First-principles data

According to DFT (r2SCAN), Ga4InCoZr (P4/mmm) has a modulus of rigidity (G) of 54 GPa and a tensile modulus of 139 GPa.
At the DFT (r2SCAN) level, Au2RuHf2 (I4/mmm) shows a modulus of rigidity (G) of 61 GPa and a tensile modulus of 165 GPa.
According to DFT (r2SCAN), scheelite strontium tungstate (I41/a) has a modulus of rigidity (G) of 36 GPa and a tensile modulus of 92 GPa.
According to DFT (r2SCAN), GaNi4Ge (Pmc21) has a modulus of rigidity (G) of 69.6 GPa and a tensile modulus of 186 GPa.
According to DFT (r2SCAN), Ru2Ta2HfB2 (Cmmm) has a modulus of rigidity (G) of 138 GPa and a tensile modulus of 353 GPa.
According to DFT (r2SCAN), PtMg3 (P63/mmc) has a modulus of rigidity (G) of 25 GPa and a tensile modulus of 68 GPa.
At the DFT (r2SCAN) level, FeTaGe (Amm2) shows a modulus of rigidity (G) of 94 GPa and a tensile modulus of 241 GPa.
According to DFT (r2SCAN), Tl3Eu (Pm-3m) has a modulus of rigidity (G) of 17.5 GPa and a tensile modulus of 45 GPa.
At the r²SCAN+rVV10 level, DyB3O6 (dysprosium metaborate) (P1) shows a modulus of rigidity (G) of 35 GPa and a tensile modulus of 89 GPa.
According to DFT (r2SCAN), GaZnNd2 (P4/mmm) has a modulus of rigidity (G) of 29 GPa and a tensile modulus of 74 GPa.
According to DFT (r2SCAN), In7Au6La5 (Amm2) has a modulus of rigidity (G) of 32 GPa and a tensile modulus of 85 GPa.
At the r²SCAN+rVV10 level, Cs2ReCl6 (cesium hexachlororhenate) (Fm-3m) shows a modulus of rigidity (G) of 9 GPa and a tensile modulus of 22 GPa.
According to DFT (PBE), LiI (lithium iodide) (C2/c) has a modulus of rigidity (G) of 2 GPa and a tensile modulus of 6 GPa. Experimentally, LiI (NaCl structure, Fm-3m) has a shear modulus of 10.89 GPa (polycrystal, 298 K, Voigt-Reuss-Hill average of single-crystal constants, from single-crystal elastic constants) and a Young's modulus of 27.45 GPa (polycrystal, 298 K, Voigt-Reuss-Hill average of single-crystal constants, from single-crystal elastic constants).
At the DFT (r2SCAN) level, ThCoC2 (Amm2) shows a modulus of rigidity (G) of 98 GPa and a tensile modulus of 252 GPa.
According to DFT (PBE), OsTaB (P-62m) has a modulus of rigidity (G) of 148 GPa and a tensile modulus of 384 GPa.
According to r²SCAN+rVV10, Al3Tl2K2F13 (P21/c) has a modulus of rigidity (G) of 24 GPa and a tensile modulus of 61 GPa.
According to DFT (r2SCAN), NiScP (Pnma) has a modulus of rigidity (G) of 97 GPa and a tensile modulus of 242 GPa.
At the DFT (r2SCAN) level, VNaCs2O4 (P21/m) shows a modulus of rigidity (G) of 16.5 GPa and a tensile modulus of 43 GPa.
At the DFT (r2SCAN) level, PdAgCsTe2 (P2/m) shows a modulus of rigidity (G) of 12 GPa and a tensile modulus of 31 GPa.
At the DFT (r2SCAN) level, Re4EuB4 (P42212) shows a modulus of rigidity (G) of 130 GPa and a tensile modulus of 333 GPa.
According to DFT (r2SCAN), Tl2UO4 (thallium uranate) (Pbam) has a modulus of rigidity (G) of 18 GPa and a tensile modulus of 46 GPa.
At the DFT (r2SCAN) level, LaFe2Si2 (I4/mmm) (no spin) shows a modulus of rigidity (G) of 78 GPa and a tensile modulus of 191 GPa.
At the DFT (r2SCAN) level, TiCoNaO4 (P21/m) shows a modulus of rigidity (G) of 48 GPa and a tensile modulus of 122 GPa.
At the DFT (r2SCAN) level, cubic antiperovskite SnBa3O shows a modulus of rigidity (G) of 28 GPa and a tensile modulus of 68 GPa.